| Formula | Space group | Method | Remark | Enthalpy of mixing ΔH_mix from the P63/mmc end members Nb2Co3Al and Nb2Ni3Al [meV atom⁻¹] |
|---|---|---|---|---|
| Nb4Co5NiAl2 | Amm2 | DFT (PBEsol) | doubtful: the cell and its end members may not have kept one structure | -2.903 |